{"formula": "PbHfO3", "sg": "Ima2", "case": "+4.5% shear strain between [001] and [010]", "xc": "PBEsol", "mean electron effective mass [m_e]": 0.44}